DFT results

| Compound | Functional | Remark | ΔEv (barrier for holes) [eV] |
|---|---|---|---|
| GaN–a-Al0.9Zn0.1O1.45 interface | r²SCAN with hybrid band edges | a learned potential made the glass | 1.41 |